{"formula": "amorphous InGaZnO4", "case": "O atom (bonded to 2 Ga and 1 Zn; 2.60 Å from the defect) at an O vacancy (charge +2; the missing O was bonded to 3 In and 1 Ga; nearest metals In at 2.1 Å, Ga at 2.3 Å, In at 2.5 Å, In at 3.0 Å and Ga at 3.3 Å)", "xc": "DFT-r2SCAN", "remark": "such values missed their lab check; a learned potential made the glass; includes a lasting rearrangement of the glass; the sign means little, as η is near 1", "C_Q(¹⁷O) [MHz]": 4.36, "quadrupolar asymmetry": 0.91}